Calculated properties

[PBEsol on HSE06 bands+SOC] InAlAsSb [Pmm2]: directionally averaged electron mobility at room temperature = 3721 cm² V⁻¹ s⁻¹, average electron mobility in the strained plane at room temperature = 3860 cm² V⁻¹ s⁻¹, out-of-plane electron mobility at room temperature under in-plane strain = 3445 cm² V⁻¹ s⁻¹, hole mobility at room temperature averaged over x, y and z = 656.2 cm² V⁻¹ s⁻¹, in-plane averaged hole mobility μh (strained plane, T = 300 K) = 338.4 cm² V⁻¹ s⁻¹, out-of-plane hole mobility at room temperature (normal to the strain plane) = 1292 cm² V⁻¹ s⁻¹
[PBEsol on HSE06 bands+SOC] AlSbSiSe [P3m1]: directionally averaged electron mobility at room temperature = 95.61 cm² V⁻¹ s⁻¹, μe,ab (300 K) = 83.45 cm² V⁻¹ s⁻¹, electron mobility along the c axis at room temperature = 119.9 cm² V⁻¹ s⁻¹, hole mobility at room temperature averaged over x, y and z = 247.3 cm² V⁻¹ s⁻¹, μh in the basal plane at room temperature = 148.6 cm² V⁻¹ s⁻¹, hole mobility along the c axis at room temperature = 444.8 cm² V⁻¹ s⁻¹
[PBEsol on HSE06 bands+SOC] CaMg2P2 [P-3m1]: directionally averaged electron mobility at room temperature = 88.77 cm² V⁻¹ s⁻¹, μe,ab (300 K) = 119.9 cm² V⁻¹ s⁻¹, electron mobility along the c axis at room temperature = 26.58 cm² V⁻¹ s⁻¹, hole mobility at room temperature averaged over x, y and z = 88.85 cm² V⁻¹ s⁻¹, μh in the basal plane at room temperature = 49.13 cm² V⁻¹ s⁻¹, hole mobility along the c axis at room temperature = 168.3 cm² V⁻¹ s⁻¹
[PBEsol on HSE06 bands+SOC] Na2Be2PAs [P-6m2]: directionally averaged electron mobility at room temperature = 52.49 cm² V⁻¹ s⁻¹, μe,ab (300 K) = 55.30 cm² V⁻¹ s⁻¹, electron mobility along the c axis at room temperature = 46.86 cm² V⁻¹ s⁻¹, hole mobility at room temperature averaged over x, y and z = 60.81 cm² V⁻¹ s⁻¹, μh in the basal plane at room temperature = 91.13 cm² V⁻¹ s⁻¹, hole mobility along the c axis at room temperature = 0.163 cm² V⁻¹ s⁻¹